Computed values

MgPtIn in F4̄3m / vdW-DF-cx / density of states within about 0.4 eV of the Fermi level: 0.426 states/eV per atom